compound	space group	system	theory	remark	result
Al2SiO5	Pnnm	Cr substituting for Al (6-fold site), 1 in 8	PBEsol+SOC	-	net magnetic moment of the simulation cell (spin only) 3 μ_B; maximum local spin moment 2.755 μ_B; largest orbital moment magnitude on any atom 0.038 μ_B
Tl5F3Br2	C2/m	substitutional S on the Br site (S_Br), x_S = 16.7%	LDA	doubtful: the moment doesn't fit the electron count, so bands are partly filled on this k-mesh	net magnetic moment of the simulation cell (spin only) 0.656 μ_B; maximum local spin moment 0.149 μ_B
B8N3P4As	Pmm2	substitutional zinc on the boron site (site 1 of 6), 6.25% Zn-doped	r²SCAN	doubtful	net magnetic moment of the simulation cell (spin only) 0.333 μ_B; maximum local spin moment 0.035 μ_B
CsCuZnSe2	Cmme	neutral Se-on-Cu antisite (Se_Cu), supercell size: 30 atoms	GGA-PBEsol	doubtful	net magnetic moment of the simulation cell (spin only) 0.333 μ_B; maximum local spin moment 0.065 μ_B
KCr3S5	C2/m	neutral S-site vacancy (V_S) (site 4 of 5), supercell size: 36 atoms	AM05	not the ground state; doubtful: the moment doesn't fit the electron count, so bands are partly filled on this k-mesh	net magnetic moment of the simulation cell (spin only) 37.88 μ_B; maximum local spin moment 3.437 μ_B
In5Ga2As7	R3m	neutral Ga vacancy (site 2 of 2), 42-atom cell	r2SCAN+D3(BJ)-ATM	doubtful: the moment doesn't fit the electron count, so bands are partly filled on this k-mesh	net magnetic moment of the simulation cell (spin only) 1.222 μ_B; maximum local spin moment 0.246 μ_B
NbMo2Se6	-	neutral Se-site vacancy (V_Se) (next to 3 Mo) in a sheet, supercell size: 27 atoms	r2SCAN+D3(BJ)	-	net magnetic moment of the simulation cell (spin only) 0.999 μ_B; maximum local spin moment 0.193 μ_B
scheelite-type YVO4	-	substitutional Ti on the vanadium site (Ti_V), 1 in every 4 substituted	v2-sregTM	-	net magnetic moment of the simulation cell (spin only) 1 μ_B; maximum local spin moment 0.159 μ_B